formula, symmetry, functional, reflectivity at 450 nm [%], reflectivity at 550 nm [%], reflectivity at 633 nm [%], reflectivity at 650 nm [%]
La8NiCu2, "C2/m, No. 12", DFT (r2SCAN), 61, 67, 66, 66